Simulation summary

| Formula | Case | Theory | Remark | Zr 3d5/2 relative binding energy (substrate line set to zero) [eV] | Initial-state contribution to the substrate-referenced zirconium 3d5/2 binding-energy shift [eV] | Final-state contribution to the Zr 3d5/2 core-level shift relative to the substrate peak [eV] |
|---|---|---|---|---|---|---|
| hydroxylated monoclinic ZrO2(-111), with 4.5 bridging OH per nm² | surface Zr atom (bonded to 6 O; 1.8 Å below the adsorbate-free surface's top heavy atom) beside reacted Hf(NEt2)4 (turned into C16H41HfN4 (with H from the slab, on O)), coverage 0.56 per nm² | r2SCAN ΔSCF on r2SCAN+rVV10 geometries | its lab check passed, but had no case like this; other products may be lower; less sure for a transition metal in a compound | 0.06 | 0.03 | 0.03 |